DFT results

| Crystal | Symmetry | System | Method | Remark | Result |
|---|---|---|---|---|---|
| SrPd$_2$InSn intermetallic | - | (100)-oriented film, ≈9-Å-thick layer with the outermost Sn substituted by Si, indices in the ordered crystal's lattice basis | DFT-HSE06 | - | mean density of states in a window of roughly ±0.2 eV centred on E$_F$ 0.450 states/eV per atom |
| cubic PdNi$_4$S$_8$ (palladium nickel sulfide) | F$\bar{4}$3m | - | PET-OMat-S (machine-learned potential) | - | V/N 17 A^3/atom |
| In4Ga2As3Sb3 | P1 | neutral In-on-As antisite (site 3 of 3), 36-atom cell | DFT-HSE06 | - | calculated E$_{LUMO}$ − E$_{HOMO}$ 0.000 eV |
| Li3MoO3F3 | R3 | neutral Li vacancy (site 2 of 3), 40-atom cell | DFT-HSE06 | - | calculated widest band gap in the vicinity of the Fermi level 4.702 eV; calculated E$_{LUMO}$ − E$_{HOMO}$ 0.241 eV; net spin magnetic moment per cell 1 Bohr magnetons; highest spin magnetic moment among all atomic sites 0.215 Bohr magnetons |
| monoclinic Rb$_2$Cd$_2$OSe$_2$ | C2/m | neutral oxygen monovacancy (VO), 28-atom supercell, referenced to the pure elements | DFT-HSE06 | doubtful: it includes the strain energy of another functional's geometry | E$_f$ 2.7 eV |
| orthorhombic Mg$_4$YAg intermetallic | Pmma | calcium on the magnesium site (CaMg) (next to 2 Ag, 8 Mg and 2 Y), on 1 of 16 sublattice sites | DFT (LDA) | - | mean density of states in a window of roughly ±0.4 eV centred on E$_F$ 0.522 states/eV per atom |
| monoclinic Sr$_4$As$_2$ClBr | P2/m | - | DFT-r2SCAN | doubtful | average electron effective mass 0.44 m_0 |
| TiSnS2Se2 | Imm2 | (110) surface, 15.3 Å film | DFT-r2SCAN | - | conduction band minimum below the vacuum level 5.6 eV |
| cubic Mn$_2$CoAl intermetallic | F$\bar{4}$3m | mercury on the aluminum site (HgAl), on 1 of 8 sublattice sites | DFT-HSE06 | doubtful: the run may have ended in a false, metastable or unconverged electronic or spin state | net spin magnetic moment per cell 65 Bohr magnetons; highest spin magnetic moment among all atomic sites 3.778 Bohr magnetons |
| cubic Y$_3$Cu$_3$Sb$_4$ (yttrium copper antimonide) | I$\bar{4}$3d | germanium on the antimony site (GeSb), on 1 of 16 sublattice sites | TM | - | calculated E$_{LUMO}$ − E$_{HOMO}$ 0.000 eV |
| RhCo$_2$Pt intermetallic | - | (100)-oriented film, film thickness ~7 Å | DFT-r2SCAN | - | E$_{vac}$ − E$_F$ 4.7 eV |
| monoclinic TaSn$_2$S$_4$Se$_2$ | C2/m | neutral native selenium interstitial (Se$_\text{i}$), simulation box of 27 atoms | r2SCAN+D3(BJ) | - | mean density of states in a window of roughly ±0.4 eV centred on E$_F$ 0.249 states/eV per atom |
| Pd$_2$In$_3$ intermetallic | - | (100)-oriented film, approx. thickness 11 Å, Tl instead of the outermost In | DFT-PBEsol | - | mean distance to the closest neighbouring atom 2.706 Å; distance between the outermost atomic planes 10.29 Å; shortest interatomic distance between a substituted site and the remainder of the film 2.907 Å |
| orthorhombic CoNi$_3$ intermetallic | Imm2 | (100) face, 7.3 Å thin film | MEAM (force field) | - | specific surface energy 2.0 J m⁻² |
| orthorhombic BaSrLa$_2$Cu$_2$S$_6$ | Amm2 | - | GW (G₀W₀@r2SCAN) | - | calculated E$_{gap}$ 2.1 eV |
| hexagonal CaPt$_3$Al$_2$ intermetallic | P6/mmm | neutral native calcium interstitial (Ca$_\text{i}$), 36-atom supercell, referenced to the pure elements | r2SCAN+SOC | doubtful: it includes the strain energy of another functional's geometry | E$_f$ 0.1 eV |
| ordered MoS$_{1.5}$Te$_{0.5}$ | - | vanadium on the molybdenum site (next to 4 S and 2 Te) in a sheet, on 1 of 12 sublattice sites | DFT-PBEsol | doubtful | E$_{vac}$ − E$_F$ 5.9 eV |
| monoclinic LiCrGe$_2$O$_6$(001) surface | C2/c | 10.2 Å thin film | LDA+U | doubtful: it includes the strain energy of another functional's geometry | specific surface energy 1.5 J m⁻² |
| tetragonal FeCo$_4$Al$_3$ intermetallic | P4/mmm | - | DFT-PBEsol | - | bulk modulus B$_0$ 198 GPa |
| tetragonal BaAgCuSb$_2$ (barium silver copper antimonide) | P4/nmm | (100) face, 4.7 Å thin film | TM | - | E$_{vac}$ − E$_F$ 3.6 eV |
| monoclinic RbHgSbSe$_3$(001) surface | P2$_1$/c | 8.4 Å thin film | DFT-HSE06 | - | conduction band minimum below the vacuum level 2.6 eV |
| hexagonal ZnMoN$_2$ (zinc molybdenum nitride) | P6$_3$mc | (11$\bar{2}$0) face, 7.2 Å thin film | DFT-PBEsol | - | mean density of states in a window of roughly ±0.2 eV centred on E$_F$ 0.361 states/eV per atom |
| Sc3Rh2PdGa3 | P-62m | (10-10) surface, 18.6 Å film | r2SCAN+SOC | doubtful: it includes the strain energy of another functional's geometry | specific surface energy 1.8 J m⁻² |
| TaCoAl5 | P4/mmm | Pd substituting for Co, 1 in 4 | r2SCAN+rVV10 | - | substitution energy E$_{sub}$ -0.2 eV |